| compound | space group | case | theory | theoretical band gap Eg [eV] |
|---|---|---|---|---|
| NbSiTa₂ | Ama2 | +1% biaxial strain in the (010) plane, other dimensions held | HSE03+SOC | 0.00 |
| ordered TlGaS₁.₅Te₀.₅ | P3m1 | at 1.5 GPa | HSE06+D3(BJ) | 0.73 |
| CHf₂Ru₆ | Fm-3m | - | PBEsol | 0.00 |
| BrCs₂F₅KMo | I4mm | +3% biaxial strain in the (001) plane | r2SCAN | 2.70 |